First-principles data

With r²SCAN, we obtain for Cu3VSe4 in I-43m a formation energy from the elements of -0.06 eV per atom.